Calculated properties

* (110) face of silicon with one hydrogen atom chemisorbed on each outermost atom, band of the bend of SiH bonded to three Si (24 modes per cell), slab model with a cell area of 1.3 nm²: r2SCAN+rVV10 intensity-weighted centroid of the harmonic frequencies 629 cm^-1, harmonic frequency with H replaced by D 461 cm^-1
* β-Si3N4 in P63/m, N on Si's site, charge -3, C1 symmetry, local vibrational mode: the only one found about its light atoms, in a phonon gap: PBEsol at r2SCAN's lattice (remark: its lab check passed, but had no case like this; further local modes may be missing; may lie within the host's longitudinal optical band) ν_harm 774 cm^-1
* α-cristobalite SiO2(101) with 4.9 single silanols per nm², band of the Si-O stretch of OH bonded to Hf and Si (mixed with the motion of the slab's own bonds; one mode per cell) at the reacting site before the step O-HfCl3* + N2H4 → O-HfCl2(NHNH2)* + HCl (earlier: HfCl4 binds at O-H and loses Cl as HCl), 1.6 nm² cell: rev-vdW-DF2 (remark: such values missed their lab check in r2SCAN+rVV10; less sure, as it couples to atoms that were held) ν̃_harm 801 cm^-1
* monoclinic HfO2, complex formed by magnesium incorporated on the hafnium sublattice and silicon incorporated on the hafnium sublattice, charge -2, C1 symmetry, local vibrational mode: the highest of 2, mainly a stretch of O-Si: HSE06 at r2SCAN's lattice (remark: its lab check passed, but had no case like this) ν_harm 923 cm^-1
* zinc-blende InP in F-43m, complex formed by nitrogen incorporated on the phosphorus sublattice and oxygen incorporated on the phosphorus sublattice, charge 0, Cs symmetry, local vibrational mode: the 5th highest of 6: r²SCAN ν_harm 384 cm^-1, harmonic LVM frequency with the defect's ¹⁶O replaced by ¹⁸O 365 cm^-1